First-principles data

## orthorhombic ScAuSTe (Pmm2)
r2SCANh results
calculated lowest direct band-gap energy E_dir: 0.756 eV

## orthorhombic antimony sulfobromide (Pnma)
LDA (VWN) results
calculated lowest direct band-gap energy E_dir: 1.684 eV
experiment: band gap 2.22 eV (SbSI type)

## Sn3GeS8, sheet, +3% uniaxial strain along a shortest lattice vector
HSE results
calculated lowest direct band-gap energy E_dir: 2.017 eV

## parascandolaite (potassium magnesium fluoride), (110)-plane biaxial strain: -1%
HSE06@PBE results
calculated lowest direct band-gap energy E_dir: 9.544 eV

## GaAlSb2 (P3m1)
GW (G0W0 from PBE) results
calculated lowest direct band-gap energy E_dir: 0.789 eV

## tetragonal titanium oxyfluoride (P4/mmm), P = 4.5 GPa
HSE results
calculated lowest direct band-gap energy E_dir: 3.881 eV

## ScIn3O6 (P-3m1)
HSEsol results
calculated lowest direct band-gap energy E_dir: 2.477 eV

## tetragonal ordered AlP0.5As0.5 (P-4m2)
WC results
calculated lowest direct band-gap energy E_dir: 1.361 eV

## La2GeBr2, sheet
LDA results
calculated lowest direct band-gap energy E_dir: 0.338 eV

## trigonal ordered GaSe0.75S0.25 (P3m1), ε_biax = -4.5% in the (0001) plane, all other strains zero
HSE06@PBE results
calculated lowest direct band-gap energy E_dir: 2.799 eV

## trigonal ordered GaTe0.25Se0.75 (P3m1), P = 3 GPa
HSE06@PBE results
calculated lowest direct band-gap energy E_dir: 1.199 eV

## orthorhombic TaNbO5 (Cmcm), P = 2 GPa
HSE06@PBE results
calculated lowest direct band-gap energy E_dir: 3.250 eV